Computed values

| formula | space group | theory | V/N [Å3/atom] |
|---|---|---|---|
| La$_3$Mg$_2$Ga | Cmmm, orthorhombic | DFT (r2SCAN) | 29.8 |
| HfTi3 | Cmcm | DFT (r2SCAN) | 18.6 |